Al at the Σ11 (113)[1-10] symmetric tilt grain boundary in fcc Cu, substituting for Cu 1.2 Å from the boundary plane, one solute atom per 0.85 nm² by r2SCAN (remark: this method missed its lab check) => segregation energy from a substitutional site in bulk Cu (negative if bound) 0.00 eV